According to HSE06, P on Si's site next to a vacancy of C in 4H-SiC (P63mc) (in its lowest form at each charge) (remark: not checked against measurements) has a hydrostatic strain-induced shift in formation energy for charge state q = -1 at ΔV/V = -1.5%, with E_F at the valence band maximum of -58 meV, a hydrostatic strain-induced shift in formation energy for charge state q = -1 at ΔV/V = +1.5%, with E_F at the valence band maximum of 46 meV, a formation energy at -2% (001) biaxial strain relative to the unstrained crystal, charge state -1, Fermi level at the valence band maximum of -420 meV, a formation enthalpy change of the defect in charge state -1 with uniaxial loading along [100] to -1% strain, preferred orientation, Fermi energy at the valence-band edge of -249 meV and a formation enthalpy change of the defect in charge state -1 with uniaxial loading along [100] to +1% strain, preferred orientation, Fermi energy at the valence-band edge of -130 meV.